First-principles data

Formula	Space group	System	Functional	Remark	Enthalpy of formation [eV/atom]	measured
CaScBiTe2Se2	P2/m	-	PET-OMat-S (machine-learned potential)	-	-1.10	-
IrHfSi	#189	-	LDA	-	-1.11	-
In3Al5P2N2Sb4	#8	-	PBE	-	-0.17	-
InAl5P6	P3m1	-	r²SCAN	doubtful: it includes the strain energy of another functional's geometry	-0.68	-
VWO4	#30	-	PBEsol	-	-2.21	-
GeSiO4	#5	-	PBE	-	-2.10	-
NbTaNa2O6	#83	-	PBE	-	-2.57	-
MoTiS2Se2	#156	-	PET-OMAD-S (machine-learned potential)	doubtful: it includes the strain energy of another functional's geometry	-0.97	-
ScK3I6	#225	-	LDA	doubtful: it includes the strain energy of another functional's geometry	-1.57	-
ReMoW2S8	#156	-	rev-vdW-DF2	doubtful: it includes the strain energy of another functional's geometry	-0.87	-
tetragonal FeTe	#129	-	LDA	-	0.03	-
Ge4Si3C	P3m1	-	PBEsol	-	0.32	-
TiCuPt	#216	-	PBE	doubtful: it includes the strain energy of another functional's geometry	-0.10	-
Cd2SSe	#8	Cm order with 50% unlike pairs	revPBE+D3(BJ)	-	-0.59	-
TaC	#160	-	PET-MAD-S 1.6 (machine-learned potential)	-	-0.24	TaC (Fm-3m): formation enthalpy = -146.5 kJ/mol (298 K)
VWGe2	#25	-	PBE	-	0.04	-